crystal	symmetry	case	method	remark	electron work function [eV]
Hf2 S3 Ta1 Te3	Cm, no. 8	sheet, layer count 2	rVV10	doubtful	4.8
SrAg5In	-	(100) film, about 7 Å thick	HSE06	-	3.9
Ir2Ni3	R-3m	(10-11) surface, 4.5 Å film	r²SCAN	-	4.9
C1 N1 Nb1 Ti1(110) surface	I41md, no. 109	9.2 Å thick film	BEEF-vdW	-	3.7
Cu7 Rh3(110) surface	C2/m, no. 12	10.5 Å thick film	r2SCAN+D3(BJ)-ATM	-	4.7
Mn1 Ni5 Pt6(001) surface	P2/m, no. 10	6.5 Å thick film	HISS	doubtful: the cells may be in different spin or electronic states, so their differences needn't come from the stated change	4.8
Al8 In1(100) surface	I4/mmm, no. 139	17.6 Å thick film	MS1	-	4.1
TiRuO4	P21/c	(001) surface, 9.7 Å film	LDA	-	6.0
Fe1 Ti2(110) surface	I4/mmm, no. 139	6.3 Å thick film	r²SCAN	-	4.1
In6 Ni1 Rh5(001) surface	P2/m, no. 10	13.7 Å thick film	vdW-DF3-opt1	doubtful: the k-mesh, or the interpolation on it, may be too coarse	4.8
RhSbSe4	-	As substituting for Se (next to 1 Rh and 2 Sb) in a sheet, 1 in 24	GGA-PBEsol	-	5.5
Al4 In1 Y5(110) surface	P4/mmm, no. 123	7.6 Å thick film	HSE06	-	3.7
Pb3 Se4 Sn1(010) surface	C2/m, no. 12	6.4 Å thick film	GGA-PBEsol	-	4.0
Al2 Au8 Y1(110) surface	C2/m, no. 12	12.1 Å thick film	GGA-PBEsol	-	4.9
α-Sr2CrO4(001) surface	I4/mmm, no. 139	18.8 Å thick film	r2SCAN+rVV10	-	3.1
C3 Nb1 Ta2(10-10) surface	P-3m1, no. 164	10.9 Å thick film	LDA	-	4.5
B19 VPt(001) surface	Pmma, no. 51	14.2 Å thick film	HSE06	-	4.9
Nb1 Pd2 Zr3	-	(110) film, thickness ≈ 10 Å, indexed as {110} in the underlying cubic cell, Ni substituted for the outermost Pd	r²SCAN	-	3.9
Al2 Ca1 Zn2	-	(100) film, thickness ≈ 8 Å, Si substituted for the outermost Al	LDA	-	4.1
Ga1 H1 Si1 Sr1(11-20) surface	P3m1, no. 156	6.2 Å thick film	GGA-PBEsol	-	4.0
Cu1 Ni1(10-11) surface	R-3m, no. 166	6.4 Å thick film	GGA-PBEsol	-	4.9
Au3 Ba1 Bi3(0001) surface	P63/m, no. 176	12.0 Å thick film	HSE06	-	3.7
ScZr2Zn6	-	(10-10) film, about 13 Å thick ({11-20} on the underlying hexagonal axes)	GGA-PBEsol	-	4.4
Ag2 Ga1 Pd1 Y4(10-10) surface	R-3m, no. 166	7.2 Å thick film	r2SCAN+D3(BJ)+SOC	-	3.1
Au2 La1 Mg1 Zn2(11-20) surface	P-3m1, no. 164	6.7 Å thick film	GGA-PBEsol	-	4.0
Pd3Te2	R32	(0001) surface, 7.9 Å film	HSE06	-	5.3
As2 Pt1 Rb4(11-20) surface	R-3m, no. 166	5.8 Å thick film	r²SCAN	-	1.4
Cr1 Mo4(110) surface	I4/m, no. 87	4.9 Å thick film	HSE06	-	4.3
Au1 Hf1 N1	-	(010) film, ≈10-Å-thick layer with the outermost Au substituted by Cu, indices in the ordered crystal's lattice basis	GGA-PBEsol	-	3.6
In6 La1 Rh4(001) surface	I-42m, no. 121	14.9 Å thick film	HSE06	-	4.0
RuIn3	P42/mnm	(100) surface, 7.0 Å film	vdW-DF3-opt2	doubtful	4.2
Pt1 Rh2 V1(100) surface	Ama2, no. 40	4.3 Å thick film	GGA-PBEsol	-	5.2